We ran LAK on r2SCAN geometries on 7.6×10²⁰ cm⁻³ B-doped SiC (polytype 3C, F-43m, Si-site dopant fraction 1.56%) (periodic array of neutral dopants, at the undoped r2SCAN lattice, no spin-orbit coupling) (remark: not checked against measurements) and found that its E_VBM − EF of the pure host at equal hole concentration with a homogeneous compensating background charge is 0.099 eV. We ran r2SCAN with semicore states on an In atom (bonded to 6 O at 2.15 to 2.28 Å) in amorphous In-Ga-Zn oxide (In:Ga:Zn = 3:1:1) (defect-free, quenched sample 6) (remark: such values missed their lab check, which had only other elements; a learned potential made the glass) and found that its ¹¹⁵In NQCC (C_Q) is -114 MHz. When Si,Ti-codoped polar orthorhombic ZrO2 (Pca2₁) with 3.12% Si and 3.12% Ti on the cation sites (stress-free, one quasi-random Zr30SiTiO64 cell, uniform polarization reversal through the tetragonal structure) is calculated with DFT-LDA (remark: not checked against measurements; the polar phase is strongly distorted), the switching barrier Eb is 19.6 meV per formula unit, the energy offset of the reversed-polarization state from the starting state, without dopant migration is 1.9 meV per formula unit and the spontaneous polarization Ps (half the switched charge along c) is 44.9 μC/cm². When a complex of Cl replacing C and Ga replacing Si in 4H-silicon carbide (in its lowest form at each charge) is calculated with HSE06 hybrid DFT (remark: not checked against measurements), the formation energy change ΔE_form at the VBM for defect charge +2 and a -1.5% hydrostatic change in cell volume is 295 meV, the formation energy change ΔE_form at the VBM for defect charge +2 and a +1.5% hydrostatic change in cell volume is -291 meV, the strain-induced shift in formation energy under -2% in-plane biaxial strain on (001), q = +2, EF = E_VBM is 874 meV, the strain-induced shift in formation energy under +2% in-plane biaxial strain on (001), q = +2, EF = E_VBM is -524 meV, the formation energy at -1% strain under [100] uniaxial stress relative to the unstrained crystal, charge state +2, energetically most favourable orientation, Fermi level at the valence band maximum is 264 meV and the formation energy at +1% strain under [100] uniaxial stress relative to the unstrained crystal, charge state +2, energetically most favourable orientation, Fermi level at the valence band maximum is -90 meV. We ran HSE06 ΔSCF on r2SCAN+rVV10 geometries on a Cl atom (in ClMoO2; bonded to Mo) of reacted MoO2Cl2 (split into ClMoO2 (on Si) and Cl (on Si)) on bare silicon (111) in the adatom and rest-atom (2×2) reconstruction (coverage 0.65 per nm²) (remark: its lab check passed, but had no case like this; the real surface's full reconstruction is left out; other products may be lower) and found that its binding energy Eb of the chlorine 2p3/2 level with respect to the vacuum level of the surface without adsorbates (calibrated to one measured line) is 203.41 eV. We ran r2SCAN with semicore states on an O atom (bonded to 3 In at 2.03 to 2.16 Å) in amorphous InZnO_x (In/Zn = 5/1) (defect-free, quenched sample 5) (remark: such values missed their lab check; a learned potential made the glass) and found that its oxygen-17 quadrupolar coupling C_Q is 4.41 MHz. We ran B2GP-PLYP-D3(BJ)//ωB97X-D3(BJ) on the gas-phase dissociation Co(CO)2(NO)(PMe3) → Co(CO)(NO)(PMe3) + CO (remark: not checked against measurements) and found that its ΔE_diss(0 K) is 1.69 eV. We ran optB88-vdW//rev-vdW-DF2 on the reaction Cu(iPr-amd)* → Cu* + iPr-amd* on Al-terminated θ-CuAl2(001) precovered with 16.4 H per nm² (1.83 nm² cell, iPr-amd: N,N'-diisopropylacetamidinate) (remark: the same calculation in rev-vdW-DF2 missed its lab check on clean surfaces' barriers; the surface itself rearranges; the layer rearranges into a higher form than its reference, and a lower one may exist; may include a further rebuilding of the surface; the barrier may be far too high, as the top wasn't joined to the reactant; no saddle, as the path falls straight to the products) and found that its energy of the highest point on the proposed path relative to the adsorbed reactant is 1.73 eV. We ran r2SCAN on r2SCAN+rVV10 geometries on a surface O atom (bonded to 2 Hf, and to Al of the adsorbate; level with the adsorbate-free surface's top heavy atom) beside intact adsorbed AlMe3 on clean m-HfO2(001) (coverage 0.95 per nm²) (remark: the surface is metastable, as it has a lower form; at best metastable, as a reacted form is lower) and found that its Bader atomic charge q(O) in the electronic ground state is -1.46 e and its Bader atomic charge q(O) in the core-hole final state, hole charge counted is -0.87 e. We ran r2SCAN-D4//ωB97X-D3(BJ) on the gas-phase abstraction W((CH3)3CN)2(N(CH3)2)2 + CH3 → W(CH3C(CH2)(CH3)N)((CH3)3CN)(N(CH3)2)2 + CH4 (remark: the same calculation in ωB97M-V missed its lab check on transition metals' reaction enthalpies) and found that its ΔrH(298 K) is -12.1 kJ mol⁻¹. We ran r2SCAN+rVV10 on wz-ZnO:Na,B with 16.7% Na and 16.7% B as percentages of all cation sites (stress-free, one quasi-random Zn32Na8B8O48 cell, single domain) (remark: not checked against measurements) and found that its C11 is 139 GPa, its C12 is 78 GPa, its C13 is 66 GPa, its C33 is 134 GPa and its C44 is 31 GPa. We ran HSE06 on r2SCAN geometries on a Ga atom (bonded to 4 O; 2.62 Å from the defect) at an O vacancy with one H 2.1 Å away (charge -1; as H on metal; the missing O was bonded to 3 In; the metals nearest to the vacant site are In at 1.8 Å, In at 2.1 Å, In at 2.5 Å, In at 3.7 Å and In at 3.7 Å) in a-InGaZnO (In:Ga:Zn = 3:1:2) (remark: such values missed their lab check; a learned potential made the glass; the structure isn't a minimum in HSE06; it may ionize in a larger cell; metals trap two of the electrons, and in HSE06 such forms are almost never as stable as charge +1; the sign means little, as η is near 1) and found that its NQCC C_Q for Ga-71 is -14.5 MHz. When a complex of S replacing O and the O vacancy in low quartz (silica) (charge -1, spin 1/2, about C1 symmetry, nucleus: O with 2 Si at 1.60 to 1.69 Å, 1.69 Å from the atom with the most spin) is calculated with DD-PBE0 on HSE06 geometries (remark: a lower, rearranged state exists), the ¹⁷O A_iso is -73.8 MHz, the uniaxial hyperfine constant b of the oxygen-17 nucleus (A∥ = a + 2b) is -14.2 MHz, the ¹⁷O quadrupole coupling constant is -4.14 MHz and the N↑ − N↓ in the atom's Voronoi cell is 0.088 electrons. When the reaction NH3* + F* → NH2* + HF* on Si-terminated ZrSi2(021) (axes c < a < b) is calculated with harmonic transition-state theory on r2SCAN+rVV10//rev-vdW-DF2 (remark: the same calculation in rev-vdW-DF2 missed its lab check on barriers), the log10 of the site-normalized forward rate constant in s⁻¹ at unit coverages, 200 °C is 2.3, the log10 of the site-normalized forward rate constant in s⁻¹ at unit coverages, 300 °C is 4.1, the log10 of the site-normalized forward rate constant in s⁻¹ at unit coverages, 400 °C is 5.4 and the log10 of the reverse rate constant in s⁻¹ at 300 °C, per site at unit coverages is 8.0. When interstitial C next to interstitial H in C (Fd-3m) (net spin 0 μB at charge +1 and 1 μB at charge 0) is calculated with HISS (remark: such values missed their lab check), the vertical luminescence energy for conduction-band electron capture, initial defect charge +1 is 4.60 eV, the vertical excitation energy from the defect level to the CBM, initial charge state 0 is 4.83 eV, the Eem for hole capture at q = 0 (vertical, if radiative) is 1.19 eV and the vertical photoionization energy for hole emission from charge state +1 is 1.42 eV. We ran LAK on r2SCAN geometries on an O atom (bonded to 2 Ga and 1 Zn; 3.45 Å from the defect) at an O vacancy (charge +2; the missing O was bonded to 1 In, 1 Ga and 2 Zn; nearest metals Ga at 2.5 Å, In at 2.6 Å, Zn at 2.6 Å, Zn at 3.4 Å and Ga at 3.5 Å) in a-InGaZnO (In:Ga:Zn = 1:2:1) (remark: such values missed their lab check; a learned potential made the glass) and found that its oxygen-17 quadrupolar coupling C_Q is 4.68 MHz.